{"compound": "SnPb2SSe2", "space_group": "P-3m1", "method": "HSE06", "calculated band gap E_g [eV]": 0.41}
{"compound": "Ni2MgP2", "space_group": "I4/mmm", "method": "PBEsol+DMFT", "largest lasting magnetic moment of any d shell in the paramagnetic regime [Bohr magnetons]": 0.049, "highest instantaneous on-site magnetic moment of the d electrons [Bohr magnetons]": 0.954}
{"compound": "ordered V3W0.5Mo0.5", "space_group": "Amm2", "system": "Vac_V^{0} center (site 2 of 4), 32 atoms per supercell, pure elements as reference", "method": "PBEsol", "energy of formation [eV]": 3.28}
{"compound": "(100) ZnNiPtTi surface", "space_group": "I-4m2", "system": "7.6 Å thick film", "method": "LDA", "near-Fermi-level density of states (DOS, window half-width ≈ 0.2 eV) [states/eV per atom]": 0.795}
{"compound": "WMo2Cr", "space_group": "P4/mmm", "system": "(110) surface, 8.7 Å film", "method": "r2SCAN+rVV10", "work function [eV]": 4.79}
{"compound": "MgNi2Sb", "space_group": "Fm-3m", "method": "HSE06", "remark": "doubtful: it includes the strain energy of another functional's geometry", "formation energy from the elements [eV/atom]": -0.35}
{"compound": "Ir2Sc3Mg", "space_group": "P4/mmm", "method": "HSE06", "calculated band gap E_g [eV]": 0.00}
{"compound": "Ge3N4", "system": "(0001) thin film, ~8 Å thick, outermost N replaced by P", "method": "PBEsol", "CBM depth below vacuum [eV]": 4.79}
{"compound": "FePtO2", "space_group": "R-3m", "method": "r2SCAN+rVV10", "calculated band gap E_g [eV]": 0.00}
{"compound": "CaP4", "space_group": "P2_1/c", "system": "V_P^{0} center (3-fold site), 30-atom supercell", "method": "r²SCAN", "total magnetic moment per cell [Bohr magnetons]": 1, "maximum site-projected spin moment [Bohr magnetons]": 0.259}
{"compound": "hexagonal LiO", "space_group": "P63/mmc", "system": "W substituting for Li (site 2 of 2), 1 in 16", "method": "LDA", "remark": "doubtful: the moment doesn't fit the electron count, so bands are partly filled on this k-mesh", "total magnetic moment per cell [Bohr magnetons]": 0.795, "maximum site-projected spin moment [Bohr magnetons]": 0.148}
{"compound": "CoFe3Ta2", "system": "(10-10) thin film, slab thickness of about 12 Å, indexed in the ordered cell, Fe atoms nearest the surface replaced with Mo", "method": "PBEsol", "work function [eV]": 4.26}
{"compound": "(10-10) Zn2MgF6 surface", "space_group": "P-31m", "system": "17.7 Å thick film", "method": "SevenNet-0 (machine-learned potential)", "surface formation energy [J m⁻²]": 0.65}
{"compound": "MoN", "space_group": "P31c", "system": "Pt_Mo center (site 1 of 2), 1 in every 24 substituted", "method": "OFR2", "near-Fermi-level density of states (DOS, window half-width ≈ 0.4 eV) [states/eV per atom]": 0.379}
{"compound": "monoclinic Gd2O3", "system": "H_O center (site 3 of 5), 1 in every 18 substituted", "method": "r²SCAN", "total magnetic moment per cell [Bohr magnetons]": 85, "maximum site-projected spin moment [Bohr magnetons]": 6.822}
{"compound": "Nb3CoRu2Si3", "space_group": "Amm2", "method": "MACE-MPA-0 (machine-learned potential)", "G_VRH [GPa]": 92.11, "VRH Young's modulus [GPa]": 241.2, "maximum zone-centre vibrational frequency of the computational cell [cm-1]": 408.4, "Voigt-Reuss-Hill Poisson ratio ν_VRH": 0.310, "speed of sound (longitudinal, polycrystalline) [km/s]": 6.446, "transverse elastic wave velocity in the polycrystal [km/s]": 3.385}